1. HfCoSi (Pnma), (001) surface, ending in Hf over Si: DFT-r2SCAN moment within spheres of topmost atoms (Co) 1.24 μB
2. HfTe5 (hafnium pentatelluride) (Cmcm), neutral Hf-site vacancy, Hf-rich conditions: r2SCAN+rVV10 unrelaxed formation energy 5.14 eV
3. anhydrite (calcium sulfate), Cl incorporated on the O sublattice, at (x, y, z) = (0.17, 0.51, 0.25), Wyckoff 8g: r2SCAN with HSE06 band edges unpaired electrons (charge +1) 0.00, unpaired electrons (charge 0) 1, unpaired electrons (charge -1) 0.00
4. Co2C (dicobalt carbide) (Pnnm), (010) surface, top layer Co, then C: DFT-r2SCAN tensile surface stress averaged over directions 1.9 N/m
5. GeO (germanium monoxide) (Pca2_1), As incorporated on the Ge sublattice, at the chemical potential limit most favorable to the defect: r2SCAN+rVV10 with HSE06 band edges (remark: further charges may be stable) formation energy with Fermi level in mid gap 1.91 eV
6. Ba3CO3Cl4 (Pnma), (011) surface, top layer 2 Cl, then Ba, from the bulk band edges: DFT-HSE06 ionization potential 7.64 eV
7. C (carbon) (Fd-3m), monovacancy, at the chemical potential limit most favorable to the defect: r2SCAN with HSE06 band edges formation energy with Fermi level at valence band top (charge +2) 4.91 eV, formation energy with Fermi level at valence band top (charge +1) 5.32 eV, formation energy with Fermi level at valence band top (charge 0) 6.49 eV, formation energy with Fermi level at valence band top (charge -1) 8.58 eV, formation energy with Fermi level at valence band top (charge -2) 13.42 eV, formation energy with Fermi level at valence band top (charge -3) 19.19 eV
8. antiferrodistortive strontium titanate, Ti-site vacancy: r2SCAN with HSE06 band edges (remark: further charges may be stable; By its imaginary polar vibration the perfect crystal would distort at 0 K, and these numbers are for the undistorted form) transition level above valence band (+2/+1) 0.91 eV, transition level above valence band (+1/-4) 1.07 eV, transition level below conduction band (+1/-4) 2.32 eV
9. bixbyite scandium oxide, Mg–Mg defect pair (Mg_Sc–Mg_Sc): DFT-HSE06 binding energy (positive if they attract) (Fermi level at mid-gap) -0.35 eV, binding energy (positive if they attract) (Fermi level at the conduction band's bottom) -0.35 eV, binding energy (positive if they attract) (between neutral defects) 0.98 eV
10. MnI2F (P-1): r2SCAN+U+rVV10 volume 30.7 Å³/atom
11. Li2C6H4O8S2·2H2O (P-1), N incorporated on the O sublattice, 2i site at (0.11, 0.86, 0.65): r2SCAN+rVV10 with HSE06 band edges (remark: further charges may be stable) unpaired electrons (charge 0) 1, unpaired electrons (charge -1) 0.00
12. 24R-silicon carbide (R3m), N incorporated on the C sublattice, Wyck. 3a, frac. coords. 0 0 0.11: DFT-HSE06 transition level above valence band (+1/0) 2.54 eV, transition level below conduction band (+1/0) 0.07 eV [experimental value: SiC (4H, P63mc): defect level below the conduction band 0.054 eV (for N, donor, hexagonal site); SiC (6H, P63mc): defect level below the conduction band 0.081 eV (for N, donor)]
13. rutile tin dioxide, Ga incorporated on the Sn sublattice, at the chemical potential limit most favorable to the defect: r2SCAN with HSE06 band edges (remark: further charges may be stable) formation energy with Fermi level at valence band top (charge +1) 2.16 eV, formation energy with Fermi level at valence band top (charge 0) 2.14 eV, formation energy with Fermi level at valence band top (charge -1) 3.06 eV
14. SnCdCu2SeS3 (Cm), (20-1) surface, top layer CdSnS2, then Cu2SeS, from the bulk band edges: DFT-r2SCAN electron affinity 4.92 eV
15. RhMgGd4 (F-43m), (100) surface, top layer 2 Mg, then Gd and 4 Gd and, on the other side, top layer 2 Rh, then 2 Gd: DFT-r2SCAN mean surface energy 1.06 J/m², mean tensile surface stress averaged over directions 0.5 N/m
16. LTT NiLa2O4, (112) surface, top layer O, then a half-occupied layer of O, 2 Ni, 2 O and LaO, from the bulk band edges: DFT-HSE06 ionization potential 4.99 eV